First-principles data

According to r2SCAN on HSE06 geometries, a complex of a Li-on-Ga substitution and a Fe-on-Ga substitution in wurtzite GaN [P6$_3$mc, no. 186] (charge +1, spin 3, about Cs symmetry) (remark: may be spin-contaminated) has a total spin population on the Fe atoms of 3.49 electrons, a total spin population on the Ga atoms of 0.09 electrons, a total spin population on the Li atoms of 0.06 electrons and a total spin population on the N atoms of 2.36 electrons.